{"compound": "Fe(100) on top of SiSe2(110)", "method": "r2SCAN+rVV10", "remark": "this method failed a lab check: work of separation", "work of separation per unit area [J m⁻²]": 0.996}
{"compound": "Ga2AsP(112) [zincblende (110)] on top of GaSb(110)", "method": "r2SCAN+rVV10", "work of separation per unit area [J m⁻²]": 0.701, "shortest distance across the interface [Å]": 2.38, "dipole-induced potential shift at the interface [eV]": 0.284}
{"compound": "Fm-3m Al(111) on I-43d Bi4Si3O12(100), fit 3", "method": "r2SCAN+rVV10 with HSE06 band edges", "remark": "this method failed a lab check: a barrier's change between two metals on one substrate", "n-SBH [eV]": 2.05, "p-SBH [eV]": 2.79}
{"compound": "1L-ZrSe2/1L-GaTe", "method": "HSE06 with r2SCAN's spin-orbit shift", "calculated energy gap of GaTe [eV]": 2.11, "calculated energy gap of ZrSe2 [eV]": 1.08}
{"compound": "1L-Ca(OH)2/1L-GaSe", "method": "r2SCAN+rVV10 with HSE06 band edges", "conduction band discontinuity ΔEc (positive if higher in Ca(OH)2) [eV]": 2.36}
{"compound": "Ta(100)/monolayer ZrS2", "method": "r2SCAN+rVV10", "remark": "the sheet didn't stay whole", "ideal work of separation (unrelaxed) [J m⁻²]": 3.18, "interlayer distance [Å]": 1.75, "contact work function [eV]": 3.97, "change in E_vac after adding the 2D layer [eV]": 1.25}
{"compound": "I-42d AgGaS2(101) on P31c Ge3N4(10-10)", "method": "r2SCAN+rVV10", "work of separation per unit area [J m⁻²]": 1.42, "shortest distance across the interface [Å]": 1.85, "dipole-induced potential shift at the interface [eV]": 0.261}
{"compound": "1L-ZrSSe/1L-MoSe2", "method": "r2SCAN+rVV10 with HSE06 band edges", "conduction band discontinuity ΔEc (positive if higher in ZrSSe) [eV]": -1.08}
{"compound": "Pd(111) on top of Al5C3N(0001), lattice match 2", "method": "r2SCAN+rVV10", "remark": "this method failed a lab check: work of separation", "work of separation per unit area [J m⁻²]": 2.33}
{"compound": "AlInP2(001) [zincblende (100)] on top of GaAs(100), lattice match 2", "method": "r2SCAN+rVV10", "work of separation per unit area [J m⁻²]": 2.37, "shortest distance across the interface [Å]": 2.37, "dipole-induced potential shift at the interface [eV]": -0.331}
{"compound": "Au(110) on top of Ge3N4(10-10)", "method": "r2SCAN+rVV10", "shortest distance across the interface [Å]": 2.14, "dipole-induced potential shift at the interface [eV]": -0.409}
{"compound": "Al(111) on top of Cr3Si(111), lattice match 4", "method": "r2SCAN+rVV10", "work of separation per unit area [J m⁻²]": 3.94, "shortest distance across the interface [Å]": 2.45, "work function of Al minus that of Cr3Si [eV]": -0.138}
{"compound": "Ag2BaS2(0001) on top of MgTiO3(0001)", "method": "r2SCAN+rVV10", "work of separation per unit area [J m⁻²]": 0.933, "shortest distance across the interface [Å]": 2.42, "dipole-induced potential shift at the interface [eV]": 0.301}
{"compound": "P4/mbm Ta3B2(100) on P4/nmm NdOCl(001)", "method": "r2SCAN+rVV10", "shortest distance across the interface [Å]": 2.50, "dipole-induced potential shift at the interface [eV]": 0.689}
{"compound": "film of Nb2O5(111) on Zn3Mo2O9(10-2)", "method": "r2SCAN+rVV10 with HSE06 band edges", "valence band discontinuity ΔEv (positive if higher in Nb2O5) [eV]": -0.811, "conduction band discontinuity ΔEc (positive if higher in Nb2O5) [eV]": -1.11}
{"compound": "TiSi2 on InAlAs2(110)", "method": "r2SCAN with HSE06 band edges", "remark": "this method failed a lab check: a barrier's change between two contacts on one III–V crystal; this method failed a lab check: a barrier's change between two nitrides or other such compounds on Si or Ge", "n-SBH [eV]": 0.544, "p-SBH [eV]": 0.816}